- amorphous Ta$_{2}$O$_{5}$ with 4.7 OH per 100 Å² of surface, reaction Ru(chd)(CO)3 → Ru(chd)(CO)2* + CO (Ru(chd)(CO)3 = tricarbonyl(1,3-cyclohexadiene)ruthenium), supercell area of 1.27 nm²: ωB97M-V//r2SCAN+rVV10 (remark: not checked against measurements; one patch of a glass that a learned potential made; the slab has a lower form) reaction energy to the adsorbed products, relative to the separated reactants -0.01 eV, reaction energy to the fully separated products, referenced to the separated reactants 0.15 eV, ΔE$_{des}$ (gaseous product) 0.16 eV
- MoO(NH$_{2}$)Cl$_{3}$ adsorbate on the mixed molybdenum/nitrogen termination of beta-Mo$_{2}$N(001): r2SCAN+rVV10//rev-vdW-DF2 (remark: the same calculation in rev-vdW-DF2 missed its lab check) formation energy referenced to solid Mo and gas-phase HCl, NH$_{3}$, H$_{2}$O and H$_{2}$ -7.49 eV
- Al2O3 (R-3c), (0001) surface, corundum-type structure, 17.3 Å slab, relaxed in the 1×1 cell, cut between atomic planes 0.48 Å apart, with Al outermost on both sides, for the Al atom 1.02 Å below the outermost atom: r2SCAN outward relaxation relative to the bulk-terminated position -0.03 Å, in-plane displacement from the bulk position 0.00 Å, partial charge from Bader analysis 2.51 e, shortest Al-O interatomic distance 1.802 Å
- the gas-phase dissociation RhCp(CO)(SMe2) → Rh(CO)(SMe2) + Cp: B2GP-PLYP-D3(BJ)//ωB97X-D3(BJ) (remark: not checked against measurements) bond cleavage energy at 0 K 3.65 eV
- monoclinic hafnium(IV) oxide (P2$_{1}$/c), interstitial Ti diffusion, path: the lowest for long-range travel along one line, charge +4: PBEsol (remark: a rival form or path lies close; not checked against measurements) volume of migration, defined as +∂E$_{m}$/∂p 8.6 Å3, dE_m/dε for in-plane biaxial strain, (001) plane (ε > 0 in tension) -35 meV/%, strain coefficient of the migration energy under uniaxial tension along [100] -76 meV/%
- gaseous CaH, name: calcium monohydride: binary-encounter-Bethe (BEB) theory on Hartree-Fock orbitals with an ωB97M-V threshold (remark: not checked against measurements) total electron-impact ionization cross section at 50 eV 6.29 Å², total electron-impact ionization cross section at 70 eV 5.55 Å², total electron-impact ionization cross section at 100 eV 4.65 Å², total electron-impact ionization cross section at 200 eV 3.02 Å², total electron-impact ionization cross section at 500 eV 1.53 Å², total electron-impact ionization cross section at 1000 eV 0.873 Å²
- second transition state in the aqueous oxidation of the Si-Si bond of Si(OH)-Si across the dimer of a nine-atom cage cut from Si(100) and capped with H (a cluster model of silicon) by peracetic acid, 3 further explicit waters, etchant at 1 mol/L, multistep oxidation; at this point: Si-O forms, Si-Si breaks and O-O breaks: B3LYP-D4/C-PCM length of the Si–Si bond to the leaving group 2.473 Å, magnitude of the imaginary frequency ν‡ 296 cm⁻¹
- gaseous ScCp3, name: tris(cyclopentadienyl)scandium: ωB97M-V without VV10//ωB97X-D3(BJ) (remark: not checked against measurements) static isotropic electronic polarizability α$_{iso}$ 27.8 Å3
- anatase TiO2 (I41/amd), Cu on Ti's site, charge 0, spin 3/2, about C2v symmetry, nucleus: Cu with 6 O at 1.96 to 2.02 Å, part of the defect and with the most spin: PBEsol on HSE06 geometries (remark: transition-metal guests' couplings missed their lab check; a lower, rearranged state exists; the orbital term is left out, and may be large) dipolar ⁶³Cu hyperfine coupling A$_{dip}$ (A∥ = A$_{iso}$ + 2A_dip) 2.32 MHz
- the gas-phase dissociation GeCl2Br⁺ → GeCl2⁺ + Br: ωB97M-V//ωB97X-D3(BJ) (remark: not checked against measurements) fragmentation energy at 0 K 3.03 eV
- pristine (111) facet of Cu, ordered monolayer of the thiol C6H6S (R-SH → RS* + ½ H2, R = phenyl), grafting density 5.21 molecules/nm², 2 per simulation cell: optB88-vdW on rev-vdW-DF2 geometries (remark: this kind of calculation missed its lab check; without the metal adatoms that real thiolates bind; such changes were mostly too negative; noisy by about 0.05 eV) ΔΦ -1.51 eV
- WCl⁺ + F + 2e⁻ channel in electron ionization of gaseous WFCl: B2GP-PLYP-D3(BJ)//ωB97X-D3(BJ) (remark: not checked against measurements; a ground state's spin is unsure) thermochemical threshold at 0 K 14.00 eV
- the gas-phase dissociative electron attachment e⁻ + Pd(allyl) → Pd + allyl⁻: ωB97M-V//ωB97X-D3(BJ) (remark: not checked against measurements) thermochemical threshold at 0 K 0.97 eV
- a 5-atom Co cluster on bare TiN(111), ending in Ti, lowest flat-lying form: PBEsol (remark: the slab's magnetism may be an artefact) r$_{min}$(Co-Co) within the cluster 2.38 Å, shortest interatomic distance to Ti in the surface 2.29 Å, total Bader charge of the cluster -3.06 e, net spin magnetization of the cluster by Hirshfeld partitioning 4.6 Bohr magnetons, binding energy of the cluster to the surface, relative to the free cluster in the same frozen geometry (positive if bound) 14.89 eV
- reactant complex for gas-phase abstraction from RhCl3 by SiCl3 to give RhCl2 and SiCl4, S = 1/2: PBE0-D3(BJ)//ωB97X-D3(BJ) (remark: not checked against measurements; a ground state's spin is unsure) enthalpy minus the summed enthalpies of the isolated reactants, all at 298 K -267.4 kJ mol⁻¹
- Ga–O bond cleavage by F⁻ in the gallium silicate cluster model Ga(OH)$_{2}$(H$_{2}$O)-OSi(OH)$_{3}$ in aqueous solution, pathway with the entering group first bound to the metal, at 1 M etchant with 3 more explicit waters: ωB97M-V/C-PCM//B3LYP-D4 (remark: this method missed its lab check; the change with temperature is unreliable; the metal has fewer neighbors than in many solids, so may react far more easily than its film; the metal may hold too few waters; ωB97M-V's barriers on metals are below measured ones; forms with a further bridge, which can be much lower, were left out) log10 of the Eyring rate constant per bond (s⁻¹) at 80 °C and 1 M etchant 4.7